First-principles data

Formula  Space group  Case  Theory  Remark  Result
trigonal EuAl2Ge2 (11-20)  P-3m1, No. 164  4.2 Å film  HSE06  -  maximum local spin moment 6.958 μ_B
TiMnO4  P21/c  -  AM05  -  maximum local spin moment 2.530 μ_B
tetragonal SrScSb  I4/mmm, No. 139  Ti substitutional on Sc (Ti_Sc), 1 in 10  r²SCAN  doubtful  maximum local spin moment 1.956 μ_B
cubic Na10SrSn12  I-43m, No. 217  neutral antisite Na on the Sn sublattice (Na_Sn), 46-atom cell  DD-PBE0  doubtful: the result may have an error that comes from the set-up or the analysis  maximum local spin moment 0.088 μ_B
rhombohedral copper chromium disulfide (11-20)  R3m, No. 160  5.2 Å film  GGA-PBEsol  -  maximum local spin moment 2.835 μ_B
HfZrV2S8  C2/m  sheet, 2 layers  r²SCAN+D3(BJ)  -  maximum local spin moment 1.127 μ_B
monoclinic Sc2V2AsP3O16  Cm, No. 8  -  r²SCAN  -  maximum local spin moment 1.865 μ_B; ΔE_mix vs. C2/m ScVP2O8 and C2/m ScVAs2O8 5.741 meV per atom
trigonal RbCoBiCl6  P312, No. 149  -  LDA  -  maximum local spin moment 2.423 μ_B
AcFePb2O6  R3  -  optB88-vdW  doubtful: the moment doesn't fit the electron count, so bands are partly filled on this k-mesh  maximum local spin moment 1.634 μ_B
MoGeO4  I41md  -  HSE12s  doubtful: differences from other cells or methods may come from unequal k-meshes, smearings or other settings  maximum local spin moment 1.298 μ_B
tetragonal NdZnAsO  P4/nmm, No. 129  -  r²SCAN  -  maximum local spin moment 2.900 μ_B; D(E) averaged from about 0.2 eV below to about 0.2 eV above EF 1.343 states/eV per atom; near-EF spin polarization 90.13 %
Sr4Cr3O10  I4/mmm  -  HISS  not the ground state  maximum local spin moment 1.775 μ_B
tetragonal BZO  I4/mcm, No. 140  Ga substitutional on Zr (Ga_Zr), 1 in 6  r²SCAN  -  maximum local spin moment 0.105 μ_B
hexagonal Co3NiCu2 (11-20)  P-6m2, No. 187  7.4 Å film  HISS  -  maximum local spin moment 2.214 μ_B
orthorhombic KLiCu2Cl4  I222, No. 23  neutral Cl monovacancy (V_Cl), 32-atom cell  HSE12  doubtful: the result may have an error that comes from the set-up or the analysis  maximum local spin moment 0.127 μ_B
K2Cu3Ge5O14  P-1  neutral O vacancy (site 1 of 7), 48-atom cell  r²SCAN  -  maximum local spin moment 0.693 μ_B